Calculated properties

Compound & System & Theory & Remark & Free-surface segregation energy from a substitutional site in bulk Cu (negative if bound) (solute at its most stable site on either fracture surface) [eV] \\
\hline
solute Co atom at the (111) pure twist boundary (Σ7 CSL) in fcc Cu & one solute atom per 1.16 nm² & DFT (r2SCAN) & not checked against measurements & 0.01 \\